Calculated properties

Ni$_2$NbTa$_3$ (Fmm2) / LDA (remark: doubtful: it includes the strain energy of another functional's geometry) / ΔH$_{mix}$ relative to Ta$_2$Ni (I4/mcm) and Nb$_2$Ni (I4/mcm): 0.522 meV/atom